Compound, Symmetry, System, Method, Remark, Result
hexagonal GaN, -, "complex formed by a manganese atom occupying a gallium lattice site and a fluorine interstitial (Mn_Ga–Fᵢ), charge -1, spin 2, about Cs symmetry, nucleus: F with 1 Mn at 1.82 Å and 2 Ga at 2.04 Å, part of the defect, 1.82 Å from the atom with the most spin", DFT-HSE06, in a test radical the isotropic part was over 25% off the all-electron value, isotropic ¹⁹F hyperfine coupling constant 3.94 MHz; anisotropic ¹⁹F hyperfine constant b (A∥ = a + 2b) -10.8 MHz
"•As≡Ga2Al dangling bond with an added H, near the Al₂O₃/GaAs(001) interface with As termination", -, "within GaAs at 1.0 Å from interface 2, formed by Al₂O₃ and the lower GaAs(001) surface terminated by arsenic", DFT-HSE06, one site in one model; a lower structure may be missing; a nearby site is lower; a lower state of another sort isn't counted; not checked against measurements, "H binding energy at fixed charge state q = +1 (free-atom reference, positive = bound) 0.85 eV"
TiSi2, Cmcm, "interstitial C, another low site, C next to 3 Si and 2 Ti, 1.77 Å from the nearest ideal Ti site", DFT-r2SCAN, -, QTAIM atomic charge q(C) -2.54 e; volume of the C atom's Bader basin 12.7 Å³
In₂O₃ in the amorphous phase, -, "In atom (bonded to 6 O; 3.69 Å from the defect) at interstitial H (charge -1; as a hydroxyl; nearest metals In at 2.7 Å, In at 2.8 Å, In at 2.9 Å, In at 3.2 Å and In at 3.7 Å)", DFT-r2SCAN, "such values missed their lab check, which had only other elements; a learned potential made the glass; metals trap two of the electrons, and in HSE06 such forms are almost never as stable as charge +1", C_Q(¹¹⁵In) -139 MHz; asymmetry parameter of the nuclear quadrupole interaction 0.74